| Compound | Symmetry | Theory | Formation energy [eV/atom] | experimental value |
|---|---|---|---|---|
| niter (KNO3) | - | PBEsol | -1.11 | formation enthalpy = -492.7 kJ/mol, or -1.0213 eV/atom (niter, 298.15 K) |
| PrRu4P12 | Im-3 | revPBE+D3 | -0.80 | - |
| W5Si3-type V5Si3 | - | BLYP | -0.38 | formation enthalpy = -0.52 eV/atom (298 K) |
| 1T-SnSe2 | P-3m1 | HSE06+D3 | -0.45 | formation enthalpy = -124.7 kJ/mol (298 K) |